| formula | symmetry | case | functional | mean interatomic distance between tantalum and its 3 nearest neighbouring atoms [Å] | mean interatomic distance between niobium and its 3 nearest neighbouring atoms [Å] |
|---|---|---|---|---|---|
| TaNbGaC | Pc | 2 + 2 superlattice | DFT (r2SCAN) | 2.172 | 2.190 |